Crystal & Space group & Functional & Remark & Result \\
\hline
Y2Fe3Al & R-3m & r²SCAN & metallic, and in good metals electrons carry most of the heat & Pugh's ratio B/G 1.52; longitudinal sound velocity 5.20 km s⁻¹; transverse sound velocity 3.08 km s⁻¹; average sound velocity 3.41 km s⁻¹; T$_D$ 391 K; theoretical minimum κ$_L$ 0.94 W/m-K \\
monoclinic ordered Hf$_{0.75}$Zr$_{0.25}$Si & Pm, monoclinic & r²SCAN & - & Fermi-level DOS projected onto Hf 5d orbitals (per eV per Hf atom) 0.30; Fermi-level DOS projected onto Zr 4d orbitals (per eV per Zr atom) 0.32; Fermi-level DOS projected onto Si 3p orbitals (per eV per Si atom) 0.057 \\